Q: What does r2SCAN give for Pt2Mg (Fd-3m, no. 227)?
A: The magnetic moment is 0.00 μB per atom.

Task: estimate the r2SCAN result for BiSn2Pt3Hf2Lu (C2221, no. 20).
Answer: magnetic moment 0.00 μB per atom

Task: estimate the r2SCAN+rVV10 result for Cs3BiO4 (Pnma).
Answer: magnetic moment 0.00 μB per atom

Task: estimate the r2SCANh result for W2Cs6O9 (Fm-3m, no. 225).
Answer: magnetic moment 0.00 μB per atom

Q: What does r2SCANh give for CuAg15P16N32 (I-4, no. 82)?
A: The magnetic moment is 0.00 μB per atom.

Q: What does r2SCAN give for PtUGe (R3m, no. 160) (remark: the magnetic order is undecided)?
A: The magnetic moment is 0.67 μB per atom.

Q: What does r2SCAN give for In5IrSc3 (P-62m, no. 189)?
A: The magnetic moment is 0.00 μB per atom.

Q: What does r2SCAN+rVV10 give for W3Bi2Sr2SiO16 (P-4, no. 81)?
A: The magnetic moment is 0.00 μB per atom.

Q: What does r2SCAN+rVV10 give for Ga7P7H3Cl3 (C2/m, no. 12)?
A: The magnetic moment is 0.00 μB per atom.

Task: estimate the r2SCAN+rVV10 result for Hf3Sc2S9 (P-3m1, no. 164).
Answer: magnetic moment 0.00 μB per atom

Q: What does PBEsol give for ThSmGe2 (Cmcm, no. 63) (remark: 4f moments left out)?
A: The magnetic moment is 0.00 μB per atom.

Q: What does HSE06+D3 give for Re8AgTe8Se8Cl31 (P1, no. 1)?
A: The magnetic moment is 0.00 μB per atom.

Q: What does r2SCAN+rVV10 give for Bi3Y4Sb (Pm-3m, no. 221)?
A: The magnetic moment is 0.00 μB per atom.

Q: What does r2SCAN give for PtNi2 (Amm2, no. 38) (remark: the magnetic order is undecided)?
A: The magnetic moment is 0.61 μB per atom.

Q: What does r2SCAN give for Ni8Cu3ZnGa2Ge5 (Amm2)?
A: The magnetic moment is 0.00 μB per atom.

Q: What does HSE06 give for SiC (C2/c, no. 15)?
A: The magnetic moment is 0.00 μB per atom.

Q: What does r2SCAN give for Ga2Rh3Ni3Ca4 (R-3m, no. 166)?
A: The magnetic moment is 0.00 μB per atom.

Task: estimate the r2SCAN result for AlNbB4 (P6/mmm, no. 191).
Answer: magnetic moment 0.00 μB per atom

Q: What does r2SCAN give for GaLu4Te3 (P2/c, no. 13)?
A: The magnetic moment is 0.00 μB per atom.

Task: estimate the r2SCAN result for GaCu3Ni12V4 (P21/m, no. 11) (remark: the magnetic order is undecided).
Answer: magnetic moment 0.00 μB per atom

Q: What does r2SCAN give for Ta2Hf4RbN9 (Cmmm, no. 65)?
A: The magnetic moment is 0.00 μB per atom.

Task: estimate the r2SCAN result for WTa4Sc7NaC9F6 (P1, no. 1).
Answer: magnetic moment 0.00 μB per atom

Q: What does r2SCAN give for B2AsP (Pca21, no. 29)?
A: The magnetic moment is 0.00 μB per atom.

Q: What does r2SCAN+rVV10 give for In26MoP27 (F-43m, no. 216)?
A: The magnetic moment is 0.06 μB per atom.